compound  space group  system  theory  trap level E_t − E_v (2−/3−) [eV]  trap depth E_c − E_t (2−/3−) [eV]
IrSbP  P21/c  Sb vacancy  r²SCAN with HSE06 band edges  1.28  0.18